First-principles data

| formula | case | method | remark | result |
|---|---|---|---|---|
| MeSO3H adsorbed on Ru(0001), with a full layer of H in fcc hollows | coverage 0.99 per nm², intact | r²SCAN+rVV10 | - | energy cost of deforming the surface to its adsorbed geometry 0.01 eV; deformation energy of the adsorbate 0.02 eV; interaction energy of the deformed adsorbate and surface -0.48 eV; nonlocal dispersion component of E_ads -0.29 eV |
| HF adsorbed on fluorinated anatase TiO2(001), with 4.7 terminal F per nm² | coverage 0.78 per nm², intact | r²SCAN+rVV10 | the real surface's reconstruction is left out | energy cost of deforming the surface to its adsorbed geometry 0.94 eV; deformation energy of the adsorbate 0.12 eV; interaction energy of the deformed adsorbate and surface -1.71 eV; nonlocal dispersion component of E_ads -0.16 eV; ZPE change on adsorption 0.08 eV; largest harmonic wavenumber of the adsorbed species 2728 cm⁻¹ |
| H2S adsorbed on Si(100)-(2×1), with one F on each dimer atom | coverage 0.85 per nm², intact | r²SCAN+rVV10 | - | energy cost of deforming the surface to its adsorbed geometry 0.06 eV; deformation energy of the adsorbate 0.00 eV; interaction energy of the deformed adsorbate and surface -0.39 eV; nonlocal dispersion component of E_ads -0.14 eV; ZPE change on adsorption 0.06 eV; largest harmonic wavenumber of the adsorbed species 2715 cm⁻¹ |
| AlHMe2 adsorbed on amorphous HfO2 with 6.7 OH per nm² | non-dissociative adsorption, θ = 0.84 nm⁻² | r²SCAN+rVV10 | one small patch, and a learned potential made the glass | energy cost of deforming the surface to its adsorbed geometry 0.49 eV; deformation energy of the adsorbate 0.54 eV; interaction energy of the deformed adsorbate and surface -3.20 eV; nonlocal dispersion component of E_ads -0.36 eV |
| RuCpEt(CO)2 adsorbed on amorphous SiO2 with 4.1 OH per nm² | coverage 0.69 per nm², intact | r²SCAN+rVV10 | one small patch, and a learned potential made the glass; the surface is metastable, as it has a lower form | energy cost of deforming the surface to its adsorbed geometry 0.06 eV; deformation energy of the adsorbate 0.03 eV; interaction energy of the deformed adsorbate and surface -1.06 eV; nonlocal dispersion component of E_ads -0.65 eV |
| tBuNH2 adsorbed on fluorinated α-Al2O3(0001), with 15.3 bridging F per nm² | coverage 0.73 per nm², intact | r²SCAN+rVV10 | - | energy cost of deforming the surface to its adsorbed geometry 0.06 eV; deformation energy of the adsorbate 0.00 eV; interaction energy of the deformed adsorbate and surface -0.44 eV; nonlocal dispersion component of E_ads -0.25 eV |
| CH2F2 on clean Cu(111) | non-dissociative adsorption, θ = 1.14 nm⁻² | r²SCAN+rVV10 | - | energy cost of deforming the surface to its adsorbed geometry 0.00 eV; deformation energy of the adsorbate 0.00 eV; interaction energy of the deformed adsorbate and surface -0.27 eV; nonlocal dispersion component of E_ads -0.17 eV; ZPE change on adsorption 0.01 eV; largest harmonic wavenumber of the adsorbed species 3100 cm⁻¹ |
| atomic H adsorbed on TiN(111), with a full layer of O in the places of the next N, and H on one O in three | coverage of 1.08 nm⁻² | r²SCAN+rVV10 | an idealized termination; at best metastable, as a reacted form is lower in r2SCAN+rVV10 | energy cost of deforming the surface to its adsorbed geometry 0.60 eV; interaction energy of the deformed adsorbate and surface -2.40 eV; nonlocal dispersion component of E_ads -0.03 eV; ZPE change on adsorption 0.30 eV; largest harmonic wavenumber of the adsorbed species 3695 cm⁻¹ |
| MoO2Cl2 adsorbate on a clean AlN(10-10) substrate | non-dissociative adsorption, θ = 1.08 nm⁻² | r²SCAN+rVV10 | partly dissociated, with a bond stretched by over 18%; at best metastable, as a reacted form is lower in r2SCAN+rVV10 | energy cost of deforming the surface to its adsorbed geometry 1.36 eV; deformation energy of the adsorbate 3.07 eV; interaction energy of the deformed adsorbate and surface -8.98 eV; nonlocal dispersion component of E_ads -0.44 eV; ZPE change on adsorption 0.04 eV; largest harmonic wavenumber of the adsorbed species 1026 cm⁻¹ |
| PCl3 adsorbed on β-Si3N4(0001) with 6.0 NH2 and 6.0 NH per nm² | coverage 0.67 per nm², intact | r²SCAN+rVV10 | - | energy cost of deforming the surface to its adsorbed geometry 0.04 eV; deformation energy of the adsorbate 0.07 eV; interaction energy of the deformed adsorbate and surface -0.91 eV; nonlocal dispersion component of E_ads -0.37 eV; ZPE change on adsorption 0.02 eV; largest harmonic wavenumber of the adsorbed species 456 cm⁻¹ |
| B2H6 on clean monoclinic ZrO2(-111) | non-dissociative adsorption, θ = 0.75 nm⁻² | r²SCAN+rVV10 | at best metastable, as a reacted form is lower in r2SCAN+rVV10 | energy cost of deforming the surface to its adsorbed geometry 0.04 eV; deformation energy of the adsorbate 0.02 eV; interaction energy of the deformed adsorbate and surface -0.64 eV; nonlocal dispersion component of E_ads -0.24 eV |